When Si at an interstitial site (Si_i) in α-GaN (charge +4) is calculated with GGA-PBEsol, the distance between Si and its nearest N neighbour is 1.72 angstrom, the radial force constant of the shortest Si–N pair is 18.2 eV/Å², the d(Si–N) for the 2nd–3rd nearest N atoms is 1.79 angstrom, the bond-stretching force constant between silicon and each of its 2nd to 3rd closest nitrogen atoms is 11.1 eV/Å², the 4th shortest Si–N interatomic distance is 1.82 angstrom and the spring constant along the line from silicon to the 4th closest nitrogen atom is 8.4 eV/Å².